Calculated properties

pyrite-type RhTe2, neutral Rh antisite on the Te site (Rh_{Te}), 24-atom cell, Te-rich growth conditions by DFT-PBEsol → E_f 3.44 eV
Rb3TaO8 in I-42m, neutral Rb vacancy (8-fold site), 24-atom cell, from the pure elements by DFT (r2SCAN) → E_f 4.40 eV
cubic diamond (C), neutral Li at an interstitial site (Li_{i}), supercell size: 32 atoms, reference: pure elements by DFT (r2SCAN) → E_f 8.67 eV
cubic LuH2, neutral H monovacancy (V_{H}), 24-atom cell, Lu-rich growth conditions by r2SCAN+rVV10 (remark: doubtful: it includes the strain energy of another functional's geometry) → E_f 0.29 eV